{"compound": "Ag2BiAlS4", "space_group": "Pmn21", "system": "at 300 K", "method": "r2SCAN", "median mean free path of heat carriers [nm]": 14, "median phonon group velocity (heat-carrying modes) [km s⁻¹]": 1.5, "median lifetime of the phonons responsible for heat conduction [ps]": 9.9}
{"compound": "Nb5Si3", "space_group": "I4/mcm, No. 140", "system": "Si 2p core-level photoemission, reference: silicon, in space group 227", "method": "r2SCAN", "electron binding energy with the Fermi level taken as zero [eV]": 98.70, "XPS chemical shift [eV]": -0.09, "initial-state shift [eV]": 0.08, "final-state contribution to the CLS [eV]": -0.17}
{"compound": "sodalite-type Al6Ca4O13", "method": "r2SCAN", "bandgap temperature coefficient dE_g/dT at room temperature [meV/K]": -0.82, "zero-point renormalization of the band gap [meV]": -863, "ΔE_g at room temperature relative to the static-lattice gap [meV]": -1014, "temperature-induced bandgap shift from 0 K to 300 K [meV]": -151, "isotropic average of the electronic dielectric tensor": 2.60}
{"compound": "LiSbO3", "space_group": "Pnna", "system": "holes", "method": "r²SCAN + spin-orbit coupling", "Seebeck coefficient at 900 K and a carrier concentration of 1e+18 cm⁻³ [uV/K]": 784, "Seebeck coefficient at 900 K and a carrier concentration of 1e+19 cm⁻³ [uV/K]": 586, "Seebeck coefficient at 900 K and a carrier concentration of 1e+20 cm⁻³ [uV/K]": 388, "Seebeck coefficient at 900 K and a carrier concentration of 1e+21 cm⁻³ [uV/K]": 195}